Computed values

| crystal | space group | functional | computed fundamental gap including spin–orbit effects [eV] |
|---|---|---|---|
| triclinic BiPbAg2F8 | P-1 | DFT (r2SCAN) | 0.00 |
| tetragonal Sn2Hf2Sc2N | I4/mmm | DFT (r2SCAN) | 0.00 |
| tetragonal Pd4ScBa2Sb3 | P-4m2 | DFT (r2SCAN) | 0.00 |
| tetragonal YSbSe | I4/mmm | r2SCAN+rVV10 | 0.00 |
| tetragonal SnPd5Se | P4/mmm | DFT (r2SCAN) | 0.00 |
| orthorhombic Rh3U2Si5 | Ibam | DFT (r2SCAN) | 0.00 |
| monoclinic Sn7Fe2Ca6 | C2/m | DFT (r2SCAN) | 0.00 |
| NiAuBi | F-43m | hybrid DFT (HSE06) | 0.00 |
| hexagonal AlTaZr2B8 | P6/mmm | DFT (r2SCAN) | 0.00 |
| Hf4PdAu | P4/mmm | DFT (r2SCAN) | 0.00 |
| Tl4SeS | C2/m | hybrid DFT (HSE06) | 0.00 |
| RbCuScTe3 | Cmcm | hybrid DFT (HSE06) | 0.00 |
| Nb12InSn3 | Pmmm | DFT (r2SCAN) | 0.00 |
| monoclinic Pt2NiBa6 | C2/m | r2SCAN+rVV10 | 0.00 |
| orthorhombic CuTlTeS3 | Cmcm | hybrid DFT (HSE06) | 0.00 |
| cubic PtBiS | P213 | hybrid DFT (HSE06) | 0.00 |
| tetragonal Ga3NiAc4O12 | I4/mmm | hybrid DFT (HSE06) | 1.69 |
| orthorhombic Sn2Pd3Ni | Ibam | DFT (r2SCAN) | 0.00 |
| cubic AuCo2S4 | Fd-3m | hybrid DFT (HSE06) | 0.00 |
| orthorhombic Bi2HgSr2 | Cmc21 | hybrid DFT (HSE06) | 0.00 |
| tetragonal BiPd6Sc | P4/mmm | hybrid DFT (HSE06) | 0.00 |
| monoclinic Bi3TeSe6 | P21/m | hybrid DFT (HSE06) | 0.00 |
| tetragonal SnHgAs2 | I-42d | hybrid DFT (HSE06) | 0.00 |
| orthorhombic ZrHfSi2 | Pmn21 | DFT (r2SCAN) | 0.00 |